DD-PBE0 on HSE06 geometries predicts that the (W_Hf + La_Hf) complex in ZrHfO4 in Pc, No. 7 (polar orthorhombic phase, Hf and Zr in alternate (001) planes, charge -2, spin 3/2, about C1 symmetry, nucleus: O with 1 Hf at 2.01 Å and 2 Zr at 2.02 to 2.15 Å, 2.91 Å from the atom with the most spin) has an isotropic ¹⁷O hyperfine coupling a of -6.81 MHz, an axial ¹⁷O hyperfine coupling b (A∥ = a + 2b) of -0.77 MHz, a quadrupole coupling eQVzz/h of ¹⁷O of -0.94 MHz and a net spin on the atom (in its Voronoi cell) of 0.028 electrons.

r2SCAN on HSE06 geometries gives the (Ga_Al + C_O) complex in α-Al2O3 in R-3c, No. 167 (charge +3, spin 1/2, about C1 symmetry, nucleus: O with 3 Al at 1.82 to 1.96 Å and 1 Ga at 1.91 Å, 2.69 Å from the atom with the most spin) (remark: in a test radical the isotropic part was over 25% off the all-electron value) an isotropic ¹⁷O hyperfine coupling a of -13.7 MHz and an axial ¹⁷O hyperfine coupling b (A∥ = a + 2b) of -6.92 MHz.

HSE06 hybrid DFT predicts that C on O's site next to Sc on Hf's site in monoclinic HfO2 in P21/c (charge +2, spin 1/2, on the O site with 3 Hf at a mean 2.08 Å, about C1 symmetry, nucleus: O with 1 C at 1.42 Å and 3 Hf at 2.20 to 2.56 Å, 1.42 Å from the atom with the most spin) has an isotropic ¹⁷O hyperfine coupling a of -8.97 MHz, an axial ¹⁷O hyperfine coupling b (A∥ = a + 2b) of -13.7 MHz, a quadrupole coupling eQVzz/h of ¹⁷O of -7.81 MHz, a field-gradient asymmetry η of 0.59, a net spin on the atom (in its Voronoi cell) of 0.085 electrons and a net s spin on the atom (in its PAW sphere) of 0.001 electrons.

HSE06 hybrid DFT gives Ni_Zr in monoclinic ZrO2 (charge +2, spin 1, about C1 symmetry, nucleus: O with 3 Zr at 2.06 to 2.14 Å, 4.73 Å from the atom with the most spin) (remark: a lower, rearranged state exists) an isotropic ¹⁷O hyperfine coupling a of -4.72 MHz, an axial ¹⁷O hyperfine coupling b (A∥ = a + 2b) of -5.64 MHz, a quadrupole coupling eQVzz/h of ¹⁷O of -0.55 MHz, a field-gradient asymmetry η of 0.83, a net spin on the atom (in its Voronoi cell) of 0.064 electrons and a net s spin on the atom (in its PAW sphere) of 0.002 electrons.